* wurtzite AlN in No. 186, B_Al-N_i associate, charge +1, Cs symmetry, local vibrational mode: the 2nd highest of 2, mostly of atoms other than the defect's N and B, in a phonon gap: r2SCAN meta-GGA (remark: the ground state's spin is unsure) share of the mode's kinetic energy (on an N 1.61 Å from the defect's B, the higher in share of 2 such) 0.19, share of the mode's kinetic energy (on an N 1.64 Å from the defect's B) 0.18, share of the mode's kinetic energy (on an N 1.61 Å from the defect's B, the lower in share of 2 such) 0.11, share of the mode's kinetic energy (on the defect's B) 0.02
* wurtzite GaN in P63mc, Na on Ga's site, charge -1, Cs but nearly C3v symmetry, local vibrational mode: the 6th highest of 8, in a phonon gap: r2SCAN meta-GGA share of the mode's kinetic energy (on an N 2.20 Å from the defect's Na) 0.32, share of the mode's kinetic energy (on an N 2.19 Å from the defect's Na, the higher in share of 2 such) 0.23, share of the mode's kinetic energy (on the defect's Na) 0.17, share of the mode's kinetic energy (on an N 2.19 Å from the defect's Na, the lower in share of 2 such) 0.12
* cubic InP in No. 216, C_P-O_P associate, charge 0, Cs symmetry, local vibrational mode: the 6th highest of 6, in a phonon gap: r2SCAN meta-GGA (remark: the structure may be metastable in r2SCAN) share of the mode's kinetic energy (on the defect's O) 0.78, share of the mode's kinetic energy (on an In 2.21 Å from the defect's O) 0.05, share of the mode's kinetic energy (on an In 2.22 Å from the defect's O, the higher in share of 2 such) 0.05, share of the mode's kinetic energy (on an In 2.22 Å from the defect's O, the lower in share of 2 such) 0.05, angle of the motion from a ⟨111⟩ direction (for the defect's O) 0 degrees
* 4H-SiC in P63mc, B on Si's site next to B on Si's site, 4H polytype, charge -1, C1 symmetry, local vibrational mode: the 2nd highest of 5, mostly of atoms other than the defect's B and B, in a phonon gap: r2SCAN meta-GGA share of the mode's kinetic energy (on a C 1.66 Å from the defect's B) 0.35, share of the mode's kinetic energy (on a C 1.75 Å from the defect's B) 0.13, share of the mode's kinetic energy (on a C 1.77 Å from the defect's B) 0.08, share of the mode's kinetic energy (on the defect's B with the shorter distance to its nearest C) 0.03, share of the mode's kinetic energy (on a C 1.81 Å from the defect's B) 0.03, share of the mode's kinetic energy (on the defect's B with the longer distance to its nearest C) 0.03
* α-Al2O3 in R-3c, C on Al's site next to C on Al's site, charge -2, Ci symmetry, local vibrational mode: the 2nd highest of 5, shared by the defect's C and C: r2SCAN meta-GGA share of the mode's kinetic energy (on one of the defect's two C) 0.28, share of the mode's kinetic energy (on the other of the defect's two C) 0.28, share of the mode's kinetic energy (on an O 1.31 Å from the defect's C, the higher in share of 2 such) 0.21, share of the mode's kinetic energy (on an O 1.31 Å from the defect's C, the lower in share of 2 such) 0.21, angle of the motion from the c axis (for the other of the defect's two C) 26 degrees
* 2H-WS2 in No. 194, C_S-V_S associate, 2H polytype, at the measured lattice, charge 0, C3v symmetry, local vibrational mode: the highest of 2, 2-fold degenerate: r2SCAN meta-GGA share of the mode's kinetic energy (on the defect's C) 0.96
* hexagonal GeO2, Si_Ge-Si_Ge associate, charge 0, C1 symmetry, local vibrational mode: the 6th highest of 16: r2SCAN meta-GGA (remark: may lie within the host's longitudinal optical band) share of the mode's kinetic energy (on an O 1.63 Å from the defect's Si, the highest in share of 4 such) 0.20, share of the mode's kinetic energy (on an O 1.63 Å from the defect's Si, the 2nd highest in share of 4 such) 0.18, share of the mode's kinetic energy (on an O 1.62 Å from the defect's Si) 0.14, share of the mode's kinetic energy (on the other of the defect's two Si) 0.14, share of the mode's kinetic energy (on an O 1.63 Å from the defect's Si, the 3rd highest in share of 4 such) 0.06, share of the mode's kinetic energy (on one of the defect's two Si) 0.06
* cubic Y2O3 in No. 206, N_O-Si_Y associate, charge +4, C1 symmetry, local vibrational mode: the 6th highest of 6, shared by the defect's N and Si: r2SCAN meta-GGA share of the mode's kinetic energy (on the defect's N) 0.42, share of the mode's kinetic energy (on an O 1.48 Å from the defect's N) 0.20, share of the mode's kinetic energy (on the defect's Si) 0.16, share of the mode's kinetic energy (on an O 1.65 Å from the defect's Si) 0.05, share of the mode's kinetic energy (on an O 1.62 Å from the defect's Si) 0.03, share of the mode's kinetic energy (on an O 1.46 Å from the defect's N) 0.02